Calculated properties

When a (110)-oriented surface of tetragonal MgCdSSe (P4/mmm) (13.6 Å thick film) is calculated with r²SCAN, the surface energy per unit area is 0.30 J/m². We ran HSE06 on a (100)-oriented surface of monoclinic InGa3Al2P6 (C2) (5.9 Å thick film) and found that its surface energy per unit area is 0.96 J/m². We ran PBEsol on a (100)-oriented surface of monoclinic Pt7Sn3 (C2/m) (22.8 Å thick film) and found that its surface energy per unit area is 1.06 J/m². When a (100)-oriented surface of monoclinic Hf2Ti4In3 (C2/m) (20.7 Å thick film) is calculated with vdW-DF-cx (remark: doubtful: it includes the strain energy of another functional's geometry), the surface energy per unit area is 1.98 J/m². When a (010)-oriented surface of monoclinic MgSnPAs (Cc) (12.7 Å thick film) is calculated with PBEsol, the surface energy per unit area is 0.67 J/m². We ran r²SCAN on a (001)-oriented surface of triclinic H2InPO5 (P-1) (13.0 Å thick film) and found that its surface energy per unit area is 0.41 J/m². When a (110)-oriented surface of tetragonal Ag4Zn5Al (P4/mmm) (7.9 Å thick film) is calculated with HISS (remark: doubtful: it includes the strain energy of another functional's geometry), the surface energy per unit area is 0.98 J/m². When a (10-10)-oriented surface of hexagonal SrCaGe (P-62m) (20.8 Å thick film) is calculated with MS0 (remark: doubtful: it includes the strain energy of another functional's geometry), the surface energy per unit area is 0.68 J/m². When a (100)-oriented surface of tetragonal CeCuOTe (P4/nmm) (12.1 Å thick film) is calculated with PBEsol+SOC (remark: doubtful), the surface energy per unit area is 0.72 J/m². We ran LDA on a (100)-oriented surface of orthorhombic In3B2PAs4 (Imm2) (7.6 Å thick film) (remark: doubtful: it includes the strain energy of another functional's geometry) and found that its surface energy per unit area is 0.59 J/m². We ran r2SCAN+SOC on a (10-10)-oriented surface of trigonal SrLa2 (P-3m1) (9.8 Å thick film) (remark: doubtful: it includes the strain energy of another functional's geometry) and found that its surface energy per unit area is 0.65 J/m². We ran LDA on a (100)-oriented surface of tetragonal SrMg2AuGa (I4mm) (4.4 Å thick film) (remark: doubtful: it includes the strain energy of another functional's geometry) and found that its surface energy per unit area is 0.87 J/m². When a (001)-oriented surface of orthorhombic IrPTe (Pbca) (12.2 Å thick film) is calculated with r2SCAN+SOC (remark: doubtful: it includes the strain energy of another functional's geometry), the surface energy per unit area is 0.72 J/m². We ran PBEsol on a (001)-oriented surface of tetragonal TaNbC2 (I4_1/amd) (11.1 Å thick film) and found that its surface energy per unit area is 1.75 J/m². When a (11-20)-oriented surface of rhombohedral CdAl4As4Se (R3m) (4.0 Å thick film) is calculated with LDA (remark: doubtful: it includes the strain energy of another functional's geometry), the surface energy per unit area is 0.65 J/m². When a (110)-oriented surface of orthorhombic PtSi2 (Pnnm) (12.3 Å thick film) is calculated with LDA (remark: doubtful: it includes the strain energy of another functional's geometry), the surface energy per unit area is 1.46 J/m².